Simulation summary

Mg replacing Si at the (211) twin in C11b-structured WSi₂, most stable site, solute coverage of 1 atom per 0.85 nm² / r²SCAN / shortest Mg-Si distance from the solute: 2.55 Å / shortest Mg-W distance from the solute: 2.76 Å / atoms-in-molecules (AIM) charge of the Mg solute atom: 1.61 e / volume of the Voronoi polyhedron around the Mg solute: 15.8 Å^3